| formula | space group | case | theory | remark | result |
|---|---|---|---|---|---|
| tetragonal LaPdIn₅ | P4/mmm | (100) facet, LaPdIn₂ termination above 3 In and, on the other side, 3 In termination above LaPdIn₂ | r2SCAN | - | mean E_surf 0.77 J/m^2; average tensile surface stress (τ11 + τ22)/2 1.3 N/m |
| Cd2ZnSe2S | Cmc21 | Zn vacancy | HSE06 | further charges may be stable | (0/2+) CTL above the VBM 0.49 eV; (0/2+) CTL below the CBM 1.54 eV; (2−/0) CTL above the VBM 0.86 eV; (2−/0) CTL below the CBM 1.17 eV |
| orthorhombic Hg₂BeTe₃ | Cmc2₁ | vacant Be site, in the growth that favours it most | r²SCAN+rVV10 with HSE06 band edges | further charges may be stable | formation energy in the +2 charge state with the Fermi level at the valence band maximum 1.24 eV; formation energy in the 0 charge state with the Fermi level at the valence band maximum 0.96 eV; formation energy in the -1 charge state with the Fermi level at the valence band maximum 1.26 eV; formation energy in the -2 charge state with the Fermi level at the valence band maximum 1.44 eV |
| monoclinic Cs₃Pr₂PmS₆ | C2/m | - | r²SCAN+rVV10 | 4f levels left out | energy above the convex hull 3 meV atom⁻¹; crystal density 4.53 g cm⁻³ |
| orthorhombic LaYTe₃ | Cmcm | Y interstitial | r²SCAN+rVV10 with HSE06 band edges | further charges may be stable | (2+/3+) CTL above the VBM 0.37 eV; (2+/3+) CTL below the CBM 0.20 eV; (1+/2+) CTL above the VBM 0.48 eV; (1+/2+) CTL below the CBM 0.09 eV; (0/1+) CTL above the VBM 0.55 eV; (0/1+) CTL below the CBM 0.02 eV |
| SrGa2S4 | Cccm | (010) surface, ending in half a plane of Sr over S | r2SCAN | - | γ_surf 0.48 J/m^2 |
| orthorhombic ZrRh | Pnma | iron dissolved at low concentration | r2SCAN | it replaces Rh; with a chemical potential of -1.72 eV for the replaced atom | enthalpy of dissolution of the solute from its elemental form 0.42 eV |
| tetragonal CeCd | P4/mmm | (211) facet, CeCd termination above CeCd | r2SCAN | - | γ_surf 0.91 J/m^2 |